Compound, Space group, expt., Method, E_f [eV/atom]
La2NBr2Cl, "Ibam, orthorhombic", -, r2SCAN meta-GGA, -2.35
scandium iodide (ScI3), "P63/mmc, hexagonal", "ScI3 (FeCl3 type, R-3): formation enthalpy = -552 kJ/mol (298 K)", r²SCAN+rVV10, -1.29
Zn(HSO4)2, P21/c, -, r2SCAN meta-GGA, -1.38
CsKCdPb intermetallic, "P21/m, monoclinic", -, r2SCAN meta-GGA, -0.28
Mg5Ga3, C2/m, -, r2SCAN meta-GGA, -0.13
calcium magnesium antimonide (CaMg2Sb2), "P-3m1, trigonal", -, r2SCAN meta-GGA, -0.89
Ac2Hg2TlGa5 intermetallic, "P-4m2, tetragonal", -, r2SCAN meta-GGA, -0.46
tantalum iridium silicide (TaIrSi), "Pnma, orthorhombic", -, r2SCAN meta-GGA, -0.88
TiTaH7As4O18, "P1, triclinic", -, r2SCAN meta-GGA, -1.58
BaSr2Sb2, P-3m1, -, r²SCAN+rVV10, -1.26
GeSiSbP3, "Pnma, orthorhombic", -, r²SCANh, -0.07
indium hafnium sulfide (In2HfS5), "P-3m1, trigonal", -, r²SCAN+rVV10, -1.11